Computed values

At the rigid-ion Morse (force field) level, Zn3Mg4O7 in Cm (under uniaxial strain of +1.5% in the [001] direction) shows a strain energy of 1.801 meV per atom and an axial stress under uniaxial loading (tensile positive) of 4.191 GPa.
According to PET-OMat-S+D3(BJ) (machine-learned potential), Ba3SrNb2O9 in P63/mmc (-0.75% biaxial strain in the (0001) plane) has a strain energy of 1.012 meV per atom and a mean in-plane stress σ_∥ (positive = tensile) of -1.298 GPa.
According to DFT-PBE, ScVSi2 in Pmn21 (-2% biaxial strain in the (001) plane) has a strain energy of 11.22 meV per atom and a mean in-plane stress σ_∥ (positive = tensile) of -5.909 GPa.
According to PET-MAD-S 1.6 (machine-learned potential), Ag2MgGeTe4 in I-4 (under biaxial strain of -2.4% in the (001) plane, other dimensions fixed) has a strain energy of 11.05 meV per atom and a mean in-plane stress σ_∥ (positive = tensile) of -2.433 GPa.
At the DFT (LDA) level, MgZnO2 in P3m1 (+2% biaxial strain in the (11-20) plane) shows a strain energy of 4.644 meV per atom and a mean in-plane stress σ_∥ (positive = tensile) of 3.357 GPa.
At the DFT-PBEsol level, VTaO5 in P21/m (+6.75% [100]/[010] shear strain) shows a strain energy of 9.299 meV per atom and a shear stress component of 3.520 GPa.
At the DFT-PBEsol level, PaNa3F8 in I4/mmm (uniaxial [001] strain of +2.4%, laterally clamped) shows a strain energy of 2.098 meV per atom and an axial stress under uniaxial loading (tensile positive) of 2.021 GPa.
At the RPBE level, ordered ZnSe0.5Te0.5 in R3m (under uniaxial strain of -2% in the [0001] direction) shows a strain energy of 2.175 meV per atom and an axial stress under uniaxial loading (tensile positive) of -1.294 GPa.
At the DFT (LDA) level, antifluorite Na2Se in Fm-3m (-1% uniaxial strain along [001]) shows a strain energy of 0.319 meV per atom and an axial stress under uniaxial loading (tensile positive) of -0.413 GPa.
According to PET-OMat-S (machine-learned potential), TiCdN2 in R-3m (under biaxial strain of +0.8% in the (0001) plane) has a strain energy of 1.962 meV per atom and a mean in-plane stress σ_∥ (positive = tensile) of 3.363 GPa.
At the DFT-PBE level, Li6PBi in P-6m2 (+1.5% biaxial strain in the (0001) plane) shows a strain energy of 2.229 meV per atom and a mean in-plane stress σ_∥ (positive = tensile) of 1.316 GPa.
At the PET-OMAD-S (machine-learned potential) level, TaN in P-62m (-3% biaxial strain in the (0001) plane) shows a strain energy of 41.51 meV per atom and a mean in-plane stress σ_∥ (positive = tensile) of -20.92 GPa.